{"formula": "Al₂O₃ (amorphous, OH-terminated, rearranged) with Br substituted for OH at an areal density of 0.9 nm⁻²", "case": "in-plane supercell area: 1.11 nm2", "xc": "r2SCAN+rVV10", "remark": "a rebuilt layer, which a real surface needn't reach; one patch of a glass that a learned potential made", "broken backbonds per supercell": 1}
{"formula": "InP (110) surface, bare before adsorption, with 10.9 × 10¹⁴ Br atoms/cm² adsorbed", "case": "in-plane supercell area: 1.47 nm2", "xc": "r2SCAN+rVV10", "remark": "a rebuilt layer, which a real surface needn't reach", "broken backbonds per supercell": 20}
{"formula": "initially bare Mo(211), after adsorbing 1.0 S per nm²", "case": "0.97 nm² cell", "xc": "r2SCAN+rVV10", "remark": "r2SCAN+rVV10's magnetism here may be an artefact", "broken backbonds per supercell": 0}
{"formula": "a rearranged form of α-cristobalite SiO2(101) with NH2, after adsorbing 3.7 HCl per nm²", "case": "1.63 nm² cell", "xc": "r2SCAN+rVV10", "remark": "the surface is metastable, as it has a lower form", "broken backbonds per supercell": 0}
{"formula": "hydroxylated MgO(111) (13.1 bridging OH/nm²) after OH → Br exchange at 6.6 sites per nm²", "case": "in-plane supercell area: 0.92 nm2", "xc": "r2SCAN+rVV10", "remark": "a rebuilt layer, which a real surface needn't reach", "broken backbonds per supercell": 3}
{"formula": "initially bare ZrN(100), after adsorbing 14.3 H per nm²", "case": "0.84 nm² cell", "xc": "r2SCAN+rVV10", "remark": "a rebuilt layer, which a real surface needn't reach", "broken backbonds per supercell": 6}
{"formula": "anatase TiO₂(001) with 7.0 HCl per nm² adsorbed on the clean surface", "case": "in-plane supercell area: 1.28 nm2", "xc": "r2SCAN+rVV10", "remark": "a rebuilt layer, which a real surface needn't reach; the starting surface has a lower form", "broken backbonds per supercell": 3}
{"formula": "HF-dosed-and-adsorbed Ge(100)(2×1)-H (one H atop each dimer atom, 2.3 HF taken up per nm²)", "case": "in-plane supercell area: 1.28 nm2", "xc": "r2SCAN+rVV10", "remark": "a rebuilt layer, which a real surface needn't reach", "broken backbonds per supercell": 2}